ZnAl3 (space group R-3m) by DFT-r2SCAN => ε_2 at 3 eV excluding the intraband (Drude) term 7.8, ε_2 at 5 eV excluding the intraband (Drude) term 1.6
CdCr2Se3S (space group Imm2) by r²SCAN shifted to the HSE06 gap => refractive index along the a axis at 589 nm 3.62, index of refraction for b-polarized light (589 nm) 3.65, c-axis refractive index at 589 nm 3.68
Au2ZnGa (space group P4/mmm) by DFT-r2SCAN => volume-normalised absorption cross-section of a small spherical particle in water over 400–700 nm 12 μm²/μm³, volume-normalised absorption cross-section of a small spherical particle in water over 700–1350 nm 2.1 μm²/μm³
KSmIn2Br6 (space group R3) by r²SCAN+rVV10 => energy separation ΔE to the next valence band 0.16 eV
K6Tl2Sb3 (space group C2/c) by r²SCAN+rVV10 => energy separation ΔE to the next valence band 0.00 eV
C15H10O3 (space group Cc) by r²SCAN+SOC => spin splitting of the valence band 0.00 meV, spin-splitting energy ΔE (CB) 0.00 meV
LaAg6Al2 (space group P4/mmm) by DFT-r2SCAN => ε_2 at 3 eV excluding the intraband (Drude) term 5.0, ε_2 at 5 eV excluding the intraband (Drude) term 6.7
LiAc2TaS6 (space group R-3) by DFT-r2SCAN => zz component of the Li electric-field-gradient tensor in its principal axis system 0.00 ×10²¹ V/m², zz component of the Ac electric-field-gradient tensor in its principal axis system 15.3 ×10²¹ V/m², actinium electric field gradient (EFG) asymmetry parameter 0.00, zz component of the Ta electric-field-gradient tensor in its principal axis system 4.41 ×10²¹ V/m², tantalum electric field gradient (EFG) asymmetry parameter 0.00, size of the Ta NMR quadrupolar coupling C_Q 338 MHz
NaLi2TiF8 (space group P2/m) by DFT-HSE06 => largest magnitude of the magnetisation integrated over one F-centred atomic sphere 0.48 Bohr magnetons
MnRh2Ir (space group I4/mmm) by DFT-r2SCAN => mean ε2 over 800–2500 nm (interband only, no Drude term) 72
BaLaPd2In4 (space group Amm2) by DFT-r2SCAN => mean ε2 over 800–2500 nm (interband only, no Drude term) 32
Rb2NbSCl5 (space group I4mm) by r²SCAN+rVV10 => V/N 27 A^3/atom